First-principles data

## tetragonal Ni$_{4}$ScAs$_{2}$ [P4$_{2}$/mnm]
r²SCAN results
resistivity times mean free path along worst axis: 24.3 ×10⁻¹⁶ Ω m²

## orthorhombic Ni$_{3}$La$_{2}$Si [Fmmm]
r²SCAN results
resistivity times mean free path along worst axis: 31.3 ×10⁻¹⁶ Ω m²

## hexagonal SnAuHo [P6$_{3}$mc]
r²SCAN results
resistivity times mean free path along worst axis: 174 ×10⁻¹⁶ Ω m²

## tetragonal Zn$_{2}$LaSr [P4/mmm]
r²SCAN results
resistivity times mean free path along worst axis: 34.2 ×10⁻¹⁶ Ω m²
spin polarisation of current: -11 %

## triclinic IrFeO$_{5}$ [P$\bar{1}$]
r2SCAN+U results
resistivity times mean free path along worst axis: 46.5 ×10⁻¹⁶ Ω m²
spin polarisation of current: -9 %

## AuBiSb [C2]
r2SCAN+rVV10 results
resistivity times mean free path along worst axis: 101 ×10⁻¹⁶ Ω m²

## TiNbP [Pnma]
r²SCAN results
resistivity times mean free path along worst axis: 21.5 ×10⁻¹⁶ Ω m²

## Y2Ti2Ge2C [I4/mmm]
r²SCAN results
resistivity times mean free path along worst axis: 38.8 ×10⁻¹⁶ Ω m²
spin polarisation of current: 66 %

## monoclinic Zn$_{5}$Au$_{6}$Hf [P2/m]
r²SCAN results
resistivity times mean free path along worst axis: 24.3 ×10⁻¹⁶ Ω m²

## tetragonal AlMnO$_{4}$ [I4$_{1}$md]
r2SCAN+U results
resistivity times mean free path along worst axis: 76.0 ×10⁻¹⁶ Ω m²
spin polarisation of current: 100 %

## RaAgAmSe3 [Cmcm]
r2SCAN+rVV10 results
resistivity times mean free path along worst axis: 162 ×10⁻¹⁶ Ω m²
spin polarisation of current: 100 %

## Ge2Te3 [R-3m]
r2SCAN+rVV10 results
resistivity times mean free path along worst axis: 22.5 ×10⁻¹⁶ Ω m²